First-principles data

formula	space group	functional	remark	calculated band gap [eV]
TbSb3S6	P21/m	DFT-HSE06	4f levels left out	1.52
orthorhombic RbMnP₃O₉	Pnma, orthorhombic	DFT-HSE06	-	5.41
K3Sc2TiTe6	C2/m	DFT-HSE06	-	1.37
orthorhombic Ta₆NiRu₅	Immm, orthorhombic	DFT-r2SCAN	-	0.00
tetragonal Ba₃BN₃	P4/mmm, tetragonal	DFT-HSE06	-	1.38
tetragonal Mg₃₀MnSnO₃₂	P4/mmm, tetragonal	DFT-HSE06	-	2.68
monoclinic K₂Fe₂Cl₇	C2/m, monoclinic	DFT-HSE06	-	1.28
rhombohedral Pb₄GdSb₃O₁₃	R3m, rhombohedral	DFT-HSE06	-	2.49
rhombohedral Y₂Zn₂Te	R3̄m, rhombohedral	DFT-r2SCAN	-	0.00
LaAg2TeO6	P21/c	DFT-HSE06	-	0.00
orthorhombic RbIn(SeO₃)₂	Pnma, orthorhombic	DFT-HSE06	-	4.83
rhombohedral NiMnF₆	R3̄, rhombohedral	GW (G0W0 from r²SCAN)	-	3.82